crystal; case; method; result
third transition state in the aqueous cleavage of the Sc-O bond of Sc(OH)2(H2O)-OSi(OH)3 (a cluster model of a silicate of Sc) by H2O2 (keeping its O-O bond); "3 further explicit waters, etchant at 1 mol/L, a path on which the metal first binds the new group; at this point: 2 H transfers"; B3LYP-D4/C-PCM; "Sc(central)–O(leaving) bond length 2.211 Å; magnitude of the unstable-mode frequency 1155 cm⁻¹"
second intermediate species formed as H3PO4 splits the scandium–oxygen bond of Sc(OH)F(H2O)-OSc(OH)2(H2O) (a cluster mimicking Sc2O3) in aqueous solution; "3 further explicit waters, etchant at 1 mol/L, a path on which the metal first binds the new group; at this point: with the bond whole and a new group other than water on the metal"; B3LYP-D4/C-PCM; Sc(central)–O(leaving) bond length 2.092 Å